Calculated properties

r2SCAN+rVV10 run on orthorhombic Li2GeS3 (lithium metathiogermanate) [No. 44] finished: bulk elastic modulus = 41 GPa